Calculated properties

Compound; System; Method; Remark; Length of the new Cl-Ga bond in the product [Å]
fluorinated β-Ga2O3(010), with 11.6 F per nm²; ligand transfer F* + AlCl2(CH3) → Cl* + AlFCl(CH3), which hands Cl to a top Ga atom (originally bonded to 3 F and 2 O), 1.37 nm² cell; r²SCAN+rVV10; the surface is metastable, as it has a lower form; 2.35
GaF3(01-12) at its fivefold site; ligand transfer F* + SiCl4 → Cl* + SiFCl3, which hands Cl to a top Ga atom (originally bonded to 5 F), 2.01 nm² cell; r²SCAN+rVV10; -; 2.53